Calculated properties

| crystal | symmetry | functional | formation energy [eV per atom] |
|---|---|---|---|
| Ta3GeSi5 | C2 | GGA-PBEsol | -0.52 |